* ZnNi2Mo, thin (110)-oriented layer, about 7 Å thick, with W for the outermost Mo: PBEsol mean distance to the nearest neighbour 2.487 Å, height between the outermost atoms 5.856 Å, distance from a replaced site to the nearest atom of the rest of the film 2.529 Å